formula & space group & system & method & remark & result \\
\hline
In$_3$Al$_2$BN$_6$ & Cm & - & optB88-vdW & - & harmonic mean of the directional hole effective masses 0.575 m_0 \\
In2PN & P3m1 & - & MACE-MPA-0 (machine-learned potential) & - & lowest Γ-point phonon frequency excluding acoustic modes (imaginary reported as negative) 62.50 cm^-1 \\
W$_4$GaAlC$_2$ & P$\bar{6}$m2 & lattice fixed to that of Cr$_4$GaAlC$_2$ & PBE & - & mean density of states in a window of roughly ±0.2 eV centred on E$_F$ 0.451 states/eV per atom \\
WMoS2Se2 & P3m1 & +2% biaxial strain in the (0001) plane & PBE+D3(BJ) & without LO-TO splitting & ω$_{max}$(Γ) 429 cm^-1 \\
Sc3AlO6 & Cm & -1.6% uniaxial strain along [010] & PBE & - & a-axis lattice constant 11.48 Å; unit cell dimension b 3.058 Å; unit-cell edge length c 6.771 Å; crystallographic density D$_x$ 3.739 g/cm³; avg. NN distance r$_{NN}$ 1.982 Å; distance from oxygen to the closest atom in its first coordination shell 1.859 Å \\
CdPbSSe & Pmm2 & - & PBEsol & - & formation enthalpy -0.4 eV per atom \\
PtNiGe & Pm & (010) plane strained biaxially by +1.6% & PET-OMat-S (machine-learned potential) & - & strain-induced change in total energy 1.906 meV/atom; average in-plane stress (tensile positive) 1.062 GPa \\
TiPtSi & F-43m & -0.8% biaxial strain in the (001) plane & PBE0 & - & theoretical band gap 2.3 eV \\
PbCd$_5$S$_2$Se$_4$ & Cm & under uniaxial strain of -0.75% in the [010] direction & r2SCAN & - & maximum first-shell Cd–neighbour separation r$_{max}$ 2.711 Å; avg. transverse strain ε$_T$ 0.246 % \\
HfSSe & P3m1 & +4.5% uniaxial strain along [0001] & GW (G₀W₀@PBE) & - & theoretical smallest valence-to-conduction band gap at the same k-point 2.438 eV \\
Sn$_2$GeSi & P3m1 & (0001) plane strained biaxially by -0.75% & LAK & - & cell volume per atom 29 Å³ per atom \\
CoNi$_3$Cu$_8$ & Pm$\bar{3}$m & - & PBEsol & - & mean density of states in a window of roughly ±0.4 eV centred on E$_F$ 0.912 states/eV per atom; spin polarization ratio near the Fermi energy -29.96 %; max. atomic spin moment m$_s$ 1.557 μB \\
Fe$_2$PCl & - & free-standing 2D crystal, uniaxially strained by -0.5% along a shortest lattice vector & LDA (VWN) & doubtful: the cells may differ in a second way, such as a distortion that only some of them made, so their differences needn't come from the stated change & net spin moment 1.0 μ_B/atom \\
beta-Li$_2$SO$_4$ & - & under uniaxial strain of -3% in the [010] direction & HSE06@PBE & - & theoretical smallest valence-to-conduction band gap at the same k-point 8.022 eV \\
Hf$_2$GeSiTe$_2$ & P$\bar{4}$m2 & (001) plane strained biaxially by +1% & PBEsol & doubtful & unit-cell edge length c 8.922 Å; crystallographic density D$_x$ 9.496 g/cm³; relative change in the (001) interplanar spacing -2.941 % \\
SnPtS4 & P3m1 & - & r2SCAN+D3(BJ) & - & static dielectric constant ε$_0$ 13 \\